{"formula": "PtRhNiAl₃", "sg": "No. 99", "xc": "HSE06", "DOS within ~0.4 eV of E_F [states/eV per atom]": 0.268}
{"formula": "Sc₄AsTeSe₃", "sg": "No. 2", "case": "ordering with P-1 symmetry, 39% of pairs unlike", "xc": "HSE06", "DOS within ~0.4 eV of E_F [states/eV per atom]": 0.279}
{"formula": "La₂Zn₃Si", "sg": "No. 69", "xc": "optB88-vdW", "DOS within ~0.4 eV of E_F [states/eV per atom]": 0.775}
{"formula": "PdPtB", "sg": "No. 31", "xc": "LDA", "DOS within ~0.4 eV of E_F [states/eV per atom]": 0.272}
{"formula": "PbAs", "sg": "C2/m", "case": "-3% uniaxial strain along [001]", "xc": "rev-vdW-DF2", "DOS within ~0.4 eV of E_F [states/eV per atom]": 0.255, "E_strain [meV/atom]": 4.922, "applied uniaxial stress (σ > 0 for tension) [GPa]": -1.793}
{"formula": "SrCd₆Zn₄", "sg": "No. 187", "xc": "LDA", "DOS within ~0.4 eV of E_F [states/eV per atom]": 0.298}
{"formula": "NiGaSi2O6", "sg": "R3", "case": "R3 order with 50% unlike pairs", "xc": "PBEsol", "DOS within ~0.4 eV of E_F [states/eV per atom]": 0.286, "spin polarisation of the electronic states near the Fermi level [%]": -62.63, "max. atomic spin moment m_s [μ_B]": 1.462}
{"formula": "TiSiGe", "sg": "No. 13", "case": "ε_biax = -4.5% in the (010) plane", "xc": "r²SCAN", "DOS within ~0.4 eV of E_F [states/eV per atom]": 0.358, "E_strain [meV/atom]": 65.37, "average in-plane stress (tensile positive) [GPa]": -17.14}
{"formula": "Ru₄NiRh₃Co₆", "sg": "No. 6", "xc": "HSE06", "DOS within ~0.4 eV of E_F [states/eV per atom]": 0.530, "spin polarisation of the electronic states near the Fermi level [%]": -11.41, "max. atomic spin moment m_s [μ_B]": 2.307}
{"formula": "Fe₁₁Si", "sg": "No. 65", "case": "treated as non-magnetic", "xc": "PBEsol", "DOS within ~0.4 eV of E_F [states/eV per atom]": 1.583, "total energy with respect to the ferromagnetically initialised solution [meV per Fe atom]": 80.09}
{"formula": "HfCo₂Ga", "sg": "No. 225", "xc": "r²SCAN", "DOS within ~0.4 eV of E_F [states/eV per atom]": 0.378, "spin polarisation of the electronic states near the Fermi level [%]": 62.75, "max. atomic spin moment m_s [μ_B]": 0.732}
{"formula": "CrGa", "sg": "Pm-3m", "xc": "PBEsol", "DOS within ~0.4 eV of E_F [states/eV per atom]": 0.929, "max. atomic spin moment m_s [μ_B]": 2.598}
{"formula": "Sc₈Cd₃Ag", "sg": "No. 12", "xc": "PBEsol", "DOS within ~0.4 eV of E_F [states/eV per atom]": 1.390}
{"formula": "PbSi₅Ge₆", "sg": "No. 156", "xc": "PBEsol", "DOS within ~0.4 eV of E_F [states/eV per atom]": 0.171}
{"formula": "Ta₂NbSnSe₈", "sg": "No. 25", "xc": "rev-vdW-DF2", "DOS within ~0.4 eV of E_F [states/eV per atom]": 0.630}
{"formula": "Nb₃MnSi₂Sn₂", "sg": "No. 187", "case": "constrained to the Nb₃TiSi₂Sn₂ lattice", "xc": "r²SCAN", "DOS within ~0.4 eV of E_F [states/eV per atom]": 0.456, "spin polarisation of the electronic states near the Fermi level [%]": -2.90, "max. atomic spin moment m_s [μ_B]": 3.000}
{"formula": "Co₃Zn₂B₂", "sg": "No. 65", "case": "opposite spins on successive (100) layers", "xc": "PBEsol", "DOS within ~0.4 eV of E_F [states/eV per atom]": 0.756, "max. atomic spin moment m_s [μ_B]": 0.871, "energy difference ΔE relative to the calculation started from ferromagnetic (FM) order [meV per Co atom]": 0.64}
{"formula": "Hf₅TiC₂N₄", "sg": "No. 12", "xc": "LDA", "DOS within ~0.4 eV of E_F [states/eV per atom]": 0.286}
{"formula": "HfNbS₄", "sg": "No. 164", "case": "ε_[1-100] = +2.4%, uniaxial", "xc": "r2SCAN+rVV10", "DOS within ~0.4 eV of E_F [states/eV per atom]": 0.352, "E_strain [meV/atom]": 5.306, "applied uniaxial stress (σ > 0 for tension) [GPa]": 3.410}
{"formula": "Fe₆GaAl₅", "sg": "No. 65", "case": "treated as non-magnetic", "xc": "vdW-DF-C09", "DOS within ~0.4 eV of E_F [states/eV per atom]": 1.367}
{"formula": "Zn₆InO₈", "sg": "No. 225", "case": "constrained to the Cu₆InO₈ lattice", "xc": "r²SCAN", "remark": "doubtful: the average over energy may be far from the value at the Fermi level itself, and can even change the other way", "DOS within ~0.4 eV of E_F [states/eV per atom]": 0.271}
{"formula": "W₆CoPtNi₄", "sg": "No. 38", "case": "under biaxial strain of -4.5% in the (100) plane, other dimensions fixed", "xc": "HSE06", "DOS within ~0.4 eV of E_F [states/eV per atom]": 0.486, "E_strain [meV/atom]": 138.7, "average in-plane stress (tensile positive) [GPa]": -41.57}
{"formula": "Li₃MgRu₄Zn₄", "sg": "No. 8", "xc": "r²SCAN", "DOS within ~0.4 eV of E_F [states/eV per atom]": 0.449, "Hill-averaged shear modulus G_H [GPa]": 36.37, "isotropic Young's modulus in the Voigt–Reuss–Hill (VRH) scheme [GPa]": 99.28, "ν_VRH": 0.365, "longitudinal wave speed c_L in a polycrystal [km s⁻¹]": 4.841, "speed of sound (shear waves, polycrystal) [km s⁻¹]": 2.232}
{"formula": "Rb₂CrCl₂Br₂", "sg": "No. 139", "case": "opposite spins on successive (001) layers", "xc": "PBEsol+U+SOC", "DOS within ~0.4 eV of E_F [states/eV per atom]": 0.130, "max. atomic spin moment m_s [μ_B]": 3.899, "magnitude of the largest atomic orbital magnetic moment [μ_B]": 0.013}
{"formula": "V3Si", "sg": "I-4", "case": "on the lattice of Nb3Si", "xc": "r²SCAN", "DOS within ~0.4 eV of E_F [states/eV per atom]": 1.095}
{"formula": "NpNi2Ge2", "sg": "P4/mmm", "case": "+0.5% uniaxial strain along [001]", "xc": "PBEsol+SOC", "DOS within ~0.4 eV of E_F [states/eV per atom]": 1.589, "max. atomic spin moment m_s [μ_B]": 3.149, "magnitude of the largest atomic orbital magnetic moment [μ_B]": 3.219}
{"formula": "Ir₃CuZn₄", "sg": "No. 47", "xc": "PBEsol", "remark": "doubtful: it relaxed to a cell whose proportions differ from the given one's by over 8%", "DOS within ~0.4 eV of E_F [states/eV per atom]": 0.429, "relative energy vs. I4/mmm ordering [meV/atom]": -5.066}
{"formula": "AgPSe", "sg": "No. 62", "case": "ε_biax = -0.8% in the (001) plane", "xc": "LDA", "DOS within ~0.4 eV of E_F [states/eV per atom]": 0.141}
{"formula": "ScCu₂O₄", "sg": "No. 88", "xc": "HSE06", "DOS within ~0.4 eV of E_F [states/eV per atom]": 0.139, "spin polarisation of the electronic states near the Fermi level [%]": 100, "max. atomic spin moment m_s [μ_B]": 0.473}
{"formula": "gamma-Au₉In₄", "case": "ε_biax = +1.5% in the (001) plane", "xc": "PBEsol", "DOS within ~0.4 eV of E_F [states/eV per atom]": 0.227, "E_strain [meV/atom]": 4.259, "average in-plane stress (tensile positive) [GPa]": 2.256}
{"formula": "rocksalt NiO", "case": "opposite spins on successive (001) layers", "experiment": "NiO (Fm-3m): ordered moment 2 μB (for Ni, bulk)", "xc": "PBEsol", "DOS within ~0.4 eV of E_F [states/eV per atom]": 0.956, "max. atomic spin moment m_s [μ_B]": 0.000, "ΔE relative to the ferromagnetic (FM) start [meV per Ni atom]": 11.54}
{"formula": "Y₂FeCoGe₄", "sg": "No. 5", "case": "under biaxial strain of +2.25% in the (001) plane, other dimensions fixed", "xc": "PBEsol", "DOS within ~0.4 eV of E_F [states/eV per atom]": 0.758, "E_strain [meV/atom]": 14.03, "average in-plane stress (tensile positive) [GPa]": 5.448}